formula  case  method  Rh–As nearest-neighbour bond length for charge +2 [angstrom]  Rh displacement from the ideal lattice site, charge state +2 [angstrom]  Rh–As nearest-neighbour bond length for charge +1 [angstrom]  Rh displacement from the ideal lattice site, charge state +1 [angstrom]  Rh–As nearest-neighbour bond length for charge 0 [angstrom]  Rh displacement from the ideal lattice site, charge state 0 [angstrom]
CuAu-I Ga0.5Al0.5As  substitutional rhodium on the aluminum site, an ordered alloy  DD-RSH-CAM  2.34  0.08  2.37  0.04  2.40  0.00